monoclinic hafnium oxide (space group #14), La_{Hf}-Ta_{Hf}, charge 0 by DFT (r2SCAN) -> Bader charge of Hf (one atom 4.5 Å from the defect's centre) 2.65 e, Bader charge of Hf (one atom 4.7 Å from the defect's centre) 2.64 e
hydroxylated rutile SnO₂(110) with surface densities of 4.7 terminal and 4.7 bridging OH per nm², S atom (in CH3O3S; bonded to 3 O and C; accepting an H bond from O) of the adsorbed product of the step OH* + MeSO3H → O3SMe* + H2O, coverage 0.78 per nm² by r²SCAN on r²SCAN+rVV10 geometries (remark: the product may have lower forms) -> Bader charge of S (ground state) 3.21 e, Bader charge of S (with the core hole, counting its charge) 2.39 e, adsorbate's gain of Bader electrons with the core hole (which overstates the charge transfer) 0.15
wurtzite aluminum nitride, Ge_{Al}-Zn_{Al}, charge +1, spin 1/2, about C1 symmetry, nucleus: Al with 4 N at 1.87 to 1.90 Å, 1.9 Å from the atom with the most spin, the lower in isotropic coupling's size of 2 such by r²SCAN on HSE06 geometries -> quadrupole coupling eQVzz/h of ²⁷Al 4.59 MHz, net spin on the atom (in its Voronoi cell) -0.003 electrons
Mo (molybdenum) (space group #229), Cl-F complex (substitutional Cl and off-center substitutional F on two Mo sites), 108-site supercell, 2.53 Å apart, on lattice sites 3.15 Å apart, sharing no host neighbours, F beside 4 Mo by DFT (r2SCAN) -> shortest F-Mo distance 2.30 Å, displacement of F off the lattice site 1.35 Å
a-SiO₂ (4.1 OH/nm²), band of the antisymmetric Si-C stretch of CH3 bonded to Si (mixed with the skeletal bend at Si bonded to two C and two O; rock of CH3 bonded to Si; one mode per cell) at the reacting site after the step O-H* + SiMe3(OEt) → O-SiMe2(OEt)* + CH4, 1.5 nm² cell by rev-vdW-DF2 (remark: one small patch, and a learned potential made the glass; the product may have lower forms) -> mean length of the stretching bonds 1.857 Å
heavily doped InSb (F-43m) with 3.12% substitution of In by Be ([Be] = 4.5×10²⁰ cm⁻³), periodic array of neutral dopants, at the undoped r2SCAN+rVV10 lattice, no spin-orbit coupling by TASK on r²SCAN geometries (remark: the same calculation in HSE06 missed its lab check) -> rise of the absorption edge (undoped host with as many holes in rigid bands) 0.407 eV, optical effective mass (undoped host with as many holes in rigid bands) 0.362 m_e, unscreened plasma energy (undoped host with as many holes in rigid bands) 1.31 eV
diffusion of the pair of substitutional As and a vacancy on Si sites along the (112)[1-10] symmetric tilt grain boundary in C11b WSi2 by DFT (r2SCAN) (remark: not checked against measurements) -> segregation energy from the same defect in bulk WSi2 (negative if bound) -1.83 eV
gas-phase reaction Ta(CH₃)₃Cl₂ + HI → Ta(CH₃)₂Cl₂I + CH₄ by PBE0-D3(BJ)//ωB97X-D3(BJ) (remark: the same calculation in ωB97M-V missed its lab check on transition metals' reaction enthalpies) -> reaction enthalpy at 298 K -141.6 kJ/mol